Simulation summary

## Mo (Im$\bar{3}$m), diffusion of interstitial Ar, at the highest saddle for diffusion in three dimensions, Ar next to 5 Mo
DFT-r2SCAN results
partial charge on argon from Bader analysis: -0.53 e
volume of the Ar atom's Bader basin: 12.1 Å^3

## wurtzite GaN (P63mc), Mn on Ga's site next to a vacancy of Ga, net spin 2 μB at charge -1 and 3 μB at charge -2
HISS results
remark: the spin is unsure; may be a broken-symmetry spin state; such barriers missed their lab check, and real ones can be far lower
Marcus barrier height for electron trapping at the defect with charge -1: 0.40 eV
ΔE$_{b}$ for h⁺ capture (Marcus), initial charge state -2: 0.83 eV

## amorphous InGaZnO$_{4}$ with a low mass density of 5.53 g cm⁻³, In atom (neighbours O at 1.97, 2.01, 2.07 and 2.20 Å; nearest metal Ga at 2.75 Å; 3.32 Å from the defect) at an O vacancy (charge +2; the missing O was bonded to 2 In and 1 Zn; nearest metals Zn at 2.8 Å, In at 2.9 Å, Zn at 3.2 Å, In at 3.3 Å and Ga at 3.6 Å)
HSE06 on r2SCAN geometries results
remark: such values missed their lab check, which had only other elements; a learned potential made the glass
nuclear quadrupole interaction constant C_Q(¹¹⁵In): 426 MHz
quadrupolar asymmetry parameter η$_{Q}$: 0.15

## decomposition of adsorbed MoO$_{2}$(NH$_{2}$)Cl to adsorbed MoO$_{2}$Cl and NH$_{2}$ over the Mo/N-terminated (001) surface of β-Mo$_{2}$N
rev-vdW-DF2 results
stretched Mo-N bond length in the TS geometry (bond breaking): 2.98 Å
TS imaginary mode frequency with a frozen slab (absolute value): 203 1/cm
net Bader charge on the adsorbate in the activated complex: -1.57 e
ZPE difference between transition state and initial state: -0.04 eV

## Al (Fm$\bar{3}$m), random distribution of interstitial nitrogen, 2.9 per 100 lattice sites, atoms at rest, averaged over directions
LDA + Kubo-Greenwood on PBEsol geometries results
remark: not checked against measurements
ρ$_{res}$: 9.9 micro-ohm cm
residual electrical resistivity normalized by defect concentration: 3.4 μΩ cm per % of sites

## bare Cu(111), reaction HfCl4 → HfCl3* + Cl* at a full inhibitor layer of acetic acid (bound by AcOH → C2H3O2* + ½ H2; 6.7 per nm²), 1.48 nm² cell
optB88-vdW//r2SCAN+rVV10 results
remark: not checked against measurements; the inhibitors move aside, over an unknown barrier
energy change of reaction from isolated reactants to adsorbed products: -1.87 eV

## (101) surface of α-cristobalite SiO$_{2}$ with a single-silanol density of 4.9 nm⁻², surface O atom (bonded to Si, and to In of the adsorbate; 0.4 Å below the adsorbate-free surface's top heavy atom) beside the adsorbed product of the step In-O-H* + HfCl4 → In-O-HfCl3* + HCl (earlier: InMe3 binds at O-H and loses Me as CH4, then H2O replaces the grafted group's Me with OH, releasing CH4 (twice)), coverage 0.61 per nm²
r2SCAN ΔSCF on r2SCAN+rVV10 geometries results
remark: its lab check passed, but had no case like this; the product may have lower forms
O 1s XPS binding energy referred to the vacuum level of the surface before adsorption and calibrated to a single measured peak: 536.59 eV
E$_{B}$(O 1s) − E$_{B}$(substrate O 1s): -1.38 eV
O 1s XPS shift due to initial-state effects, measured from the substrate's own peak: -0.83 eV
final-state (screening) contribution to the O 1s binding energy shift from the substrate line: -0.55 eV

## the gas-phase reaction Rh(Me-amd)3 + NH3 → Rh(NH2)(Me-amd)2 + HMe-amd, Me-amd: N,N'-dimethylacetamidinato
transition-state theory on ωB97M-V//PBE0-D3(BJ) results
remark: not checked against measurements; the saddle lies below the separated products; the reactants first form a complex; the barrier from the reactants' complex may be much higher
log10 of the effective first-order rate constant in s⁻¹ for 100 Pa of coreactant at 200 °C: -4.8
log10 of the effective first-order rate constant in s⁻¹ for 100 Pa of coreactant at 300 °C: -2.4
log10 of the effective first-order rate constant in s⁻¹ for 100 Pa of coreactant at 400 °C: -0.6

## unsupported (110) nanosheet comprising 8 cationic layers of orthorhombic Pca21-ZrO$_{2}$, polar axis c, with 1 HF taken up on each face per 37 Å² cell
one-shot HSE06 on r2SCAN+rVV10 orbitals and geometries results
remark: not checked against measurements; sensitive to the arrangement of H; the k-mesh can miss a band edge
ionisation energy (mean of both faces): 8.21 eV
EA (average of both surfaces): 2.62 eV
theoretical energy band gap (counting any surface states): 5.6 eV

## alpha-TeO2 (P41212), Cr on Te's site
DFT-HSE06 results
remark: less sure for a partly filled d or f shell; the host's gap may be too narrow; this method missed its lab check
charge-state transition level (2+/+) referenced to the VBM: 0.62 eV
charge-state transition level (2+/+) under the CBM: 3.59 eV
charge-state transition level (+/0) referenced to the VBM: 0.96 eV
charge-state transition level (+/0) under the CBM: 3.24 eV
charge-state transition level (0/−) referenced to the VBM: 1.30 eV
charge-state transition level (0/−) under the CBM: 2.91 eV

## COH adsorbed on the Si-terminated TaSi$_{2}$(10$\bar{1}$2) surface
r2SCAN+rVV10//rev-vdW-DF2 results
remark: the same calculation in rev-vdW-DF2 missed its lab check
E$_{form}$ (ref. CH$_{4}$(g), H$_{2}$O(g), H$_{2}$(g)): 1.97 eV

## SiH$_{3}$OO → SiH$_{3}$O + O (gas phase), parent molecule: silylperoxyl radical
B2GP-PLYP-D3(BJ)//ωB97X-D3(BJ) results
remark: not checked against measurements
BDE at 0 K: 2.52 eV

## (2×1) Si(100) with one fluorine atom chemisorbed on each atom of the surface dimers, etch step (*Si)2(*SiF)SiF + HF(g) → (*Si)2SiF2 + *SiHF (HF breaking the Si-Si dimer bond; biaxially strained by +2%), 1.23 nm² cell
r2SCAN+rVV10 results
dipole change Δμ per cell along the outward surface normal (TS minus starting surface): 0.18 e Å
Hirshfeld charge on the reacting F atom at the transition state: -0.05 e
Hirshfeld charge on the reacting H atom at the transition state: 0.13 e
outward supercell dipole with surface-bound products minus that of the starting surface: 0.11 e Å

## gas-phase dissociative electron attachment e⁻ + Ru(CO)(CNMe) → Ru(CNMe)⁻ + CO, CNMe: methyl isocyanide
ωB97M-V//ωB97X-D3(BJ) results
remark: not checked against measurements; a ground state's spin is unsure
thermochemical threshold at 0 K: 1.02 eV

## elementary step *C$_{2}$H$_{2}$ → 2 *CH on the Ru/Si-terminated (110) facet of CsCl-structured RuSi
harmonic transition-state theory on r2SCAN+rVV10//rev-vdW-DF2 results
remark: the same calculation in rev-vdW-DF2 missed its lab check on barriers
decadic logarithm of the forward rate coefficient in s⁻¹ at 200 °C: 0.2
decadic logarithm of the forward rate coefficient in s⁻¹ at 300 °C: 2.5
decadic logarithm of the forward rate coefficient in s⁻¹ at 400 °C: 4.1
log10(k$_{rev}$/s⁻¹) at 300 °C, per site at unit coverages: 6.5
log10 of the reactive sticking probability at 300 °C: 0.0

## bare m-HfO$_{2}$($\bar{1}$11) surface, O atom (bonded to C, and to Hf of the surface; O-C 1.17 Å, O-surface Hf 2.48 Å; one of 2 alike) of intact adsorbed Mo(CO)6, coverage 0.76 per nm²
HSE06 ΔSCF on r2SCAN+rVV10 geometries results
remark: not checked against measurements
core-level O 1s binding-energy shift (relative to O bonded to C in gaseous hexacarbonylmolybdenum): -1.74 eV

## gas-phase reaction NH3 → NH2 + H
optB88-vdW//PBE0-D3(BJ) results
remark: not checked against measurements
enthalpy change for the reaction at 298 K: 443.2 kJ mol⁻¹

## gaseous InH2(hmds), name: (bis(trimethylsilyl)amido)dihydridoindium
binary-encounter-Bethe (BEB) theory on Hartree-Fock orbitals with an ωB97M-V threshold results
remark: not checked against measurements
electron-impact total ionization cross section (TICS) at 10 eV: 0.316 Å²
electron-impact total ionization cross section (TICS) at 12 eV: 0.986 Å²
electron-impact total ionization cross section (TICS) at 15 eV: 3.49 Å²
electron-impact total ionization cross section (TICS) at 20 eV: 10.5 Å²
electron-impact total ionization cross section (TICS) at 30 eV: 20.2 Å²
electron-impact total ionization cross section (TICS) at 50 eV: 28.2 Å²

## Si$_{3}$Ge:Sn (P-4m2, [Sn] = 1.9×10²⁰ cm⁻³, 1.56% of Ge sites), ordered alloy, periodic array of neutral dopants, at the undoped r2SCAN lattice, no spin-orbit coupling
TASK on r2SCAN geometries results
remark: not checked against measurements
ΔE$_{V}$ on doping (host-core aligned): 0.008 eV
valence-band-edge spectral weight after doping: 99 %
fraction of the valence band edge state on tin: 1.0 %
energy shift of the bottom of the conduction band on doping, with the cores of the host atoms lined up: -0.002 eV
spectral weight retained by the conduction band edge: 100 %
atom-projected weight of Sn at the conduction band edge E$_{C}$: 0.7 %

## bare C54-TiSi2(001), C atom (in C5H5Co; bonded to H, 2 C and Co; one of 5 alike) of reacted CoCp(CO)2 (split into C5H5Co (on Si and Ti), CO (on Ti) and CO (on Si and Ti)), coverage 0.64 per nm²
RPBE ΔSCF on r2SCAN+rVV10 geometries results
remark: its lab check passed, but had no case like this; the thin slab distorts; the surface is metastable, as it has a lower form; other products may be lower
Fermi-referenced C 1s XPS binding energy calibrated to a single measured peak: 284.43 eV

## an isolated pair of neutral Fe and Ag atoms, lowest electronic state found, relative to the separate atoms
scalar-relativistic MP2 results
remark: not checked against measurements; less sure, as one determinant describes the pair poorly
interatomic potential energy U(r) at r = 1.4 Å: 22.44 eV
interatomic potential energy U(r) at r = 2 Å: -0.101 eV
interatomic potential energy U(r) at r = 2.2 Å: -1.153 eV

## V + Te system (two neutral atoms in free space), lowest electronic state found, classical scattering by the repulsive part of the potential, by centre-of-mass energy
scalar-relativistic LDA results
remark: not checked against measurements
transport cross section at 100 eV: 4.60 Å²
transport cross section at 300 eV: 2.84 Å²
transport cross section at 1000 eV: 1.46 Å²
transport cross section at 3000 eV: 0.759 Å²

## N_O in amorphous In-Zn oxide (In:Zn = 1:5), at an O site originally bonded to Zn at 1.94 Å, Zn at 1.94 Å, Zn at 2.03 Å, Zn at 2.14 Å
HISS results
remark: a learned potential made the glass; not checked against measurements, and a related check on crystals missed; one site in one model
charge-state transition level (+/−) under the CBM: 0.96 eV
charge-state transition level (+/−) referenced to the VBM: 1.91 eV

## ZrGa$_{2}$ (Cmmm), r2SCAN structure, axes a < c < b
PBEsol + Boltzmann transport with a constant mean free path results
remark: the same calculation in r2SCAN missed its lab check; a component's sign depends on the scattering that is assumed
ordinary R$_{H}$ (B ∥ a, B → 0, 295 K): 1.47 ×10⁻¹⁰ m³/C
ordinary Hall coefficient for B ∥ b and ω$_{cτ}$ ≪ 1 at 295 K (R$_{H}$ < 0 for electrons): 6.93 ×10⁻¹⁰ m³/C
low-field ordinary Hall coefficient R$_{H}$ at 295 K for B ∥ c: 3.44 ×10⁻¹⁰ m³/C
ordinary R$_{H}$ at 295 K (low-field limit, directional average, negative if electron-like): 3.95 ×10⁻¹⁰ m³/C

## Sr$_{3}$Ti$_{2}$O$_{7}$:Ba (Ruddlesden-Popper structure, 2 Ba in place of Sr per 2 f.u.), lowest arrangement found, stress-free, space group I4/mmm
r2SCAN+rVV10 results
remark: not checked against measurements
O character of the VBM: 0.97
fraction of Ti character at the bottom of the conduction band: 0.95

## amorphous In-Ga-Zn-O (In:Ga:Zn = 1:1:4), Zn atom (bonded to 4 O; 3.21 Å from the defect) at an O vacancy holding two H (charge +2; as one H on metal and a hydroxyl; the missing O was bonded to 1 Ga and 2 Zn; nearest metals Ga at 1.8 Å, Zn at 1.9 Å, Zn at 2.9 Å, Ga at 3.3 Å and Zn at 3.4 Å)
HSE06 on r2SCAN geometries results
remark: such values missed their lab check; a learned potential made the glass; the sign means little, as η is near 1
⁶⁷Zn quadrupole coupling constant (C_Q): -14.4 MHz

## Sn in place of one Ir atom 3.5 Å below the Si-terminated IrSi(011) surface, axes b < a < c
rev-vdW-DF2 results
remark: this method missed its lab check on pure metals; a whole plane shifted sideways, so it may depend on the slab's size; metastable, as a structure with a displaced host atom lies lower
formation energy of substitutional Sn on the Ir site (relative to bulk solid α-Sn and Ir): 2.02 eV

## hydrogenated amorphous silicon carbonitride (SiCN:H) with 39% H (modelled as Si36N22C28H54), reaction Si-H + NH3 → Si-NH2 + H2 of one molecule with one Si-H bond, at one 1.49 Å bond picked as typical, with the attacked Si bonded to 2 H and 2 C, and the leaving H to 1 Si
PBE0-D3(BJ) on r2SCAN+rVV10 geometries results
remark: barely checked against measurements; the glass is a bond-switching model; probably about 0.2 eV too low, to judge by coupled cluster on molecules
activation energy relative to the molecule's lowest-energy state next to the bond: 1.91 eV

## β-Si$_{3}$N$_{4}$(0001) bearing 6.0 NH$_{2}$ groups and 6.0 NH groups per nm², reaction N-H* + SiCl4 → N-SiCl3* + HCl (first ligand exchange), 1.50 nm² cell
HSE06-D3(BJ)//r2SCAN+rVV10 results
remark: r2SCAN+rVV10 missed its lab check on barriers; a lower path may exist
surface reaction barrier from the adsorbed reactant, E$_{act}$: 0.23 eV
ΔE$_{TS}$ with reactants at infinite separation as reference: -0.42 eV
reverse barrier from an intermediate: 0.12 eV
effective energy barrier including the desorption step (largest climb from any state to any later state): 0.23 eV

## the aqueous cleavage of the Ge-O bond of GeH2(SiH3)-OH (a cluster model of SiGe) by H3PO4, 3 further explicit waters, etchant at 1 mol/L, associative path
PBE0-D3(BJ)/SMD//B3LYP-D4 results
remark: this method missed its lab check; the change with temperature is unreliable
log10 of the per-bond transition state theory rate in s⁻¹ at 80 °C in 1 M etchant: 4.7
log10 of the per-bond transition state theory rate in s⁻¹ at 160 °C in 1 M etchant: 4.5

## wurtzite-type Al$_{0.67}$Sc$_{0.33}$N(0001) capacitor with Al-terminated IrAl(001) electrodes at zero bias, 8 cation planes thick, ordered alloy with zigzag chains of the rarer cation, CsCl-type IrAl strained to fit the film, abrupt single-domain model
r2SCAN+rVV10 results
remark: this method missed its lab check; the electrode is strained by up to 5.7%; includes any change in the interface's bonding
electron barrier with polarization pointing away from the electrode minus that with it pointing toward the electrode: -1.24 eV
change in electron Schottky barrier height on polarization reversal, scaled to a thick film (P away from minus toward the electrode): -1.13 eV
λ$_{eff}$ of the electrode/film interface: -0.047 Å

## ionizing collision of an electron with a free RhCl2(NH2) molecule producing RhCl(NH2) + Cl⁺ + 2e
r2SCAN-D4//ωB97X-D3(BJ) results
remark: not checked against measurements; a ground state's spin is unsure
thermochemical threshold at 0 K: 16.22 eV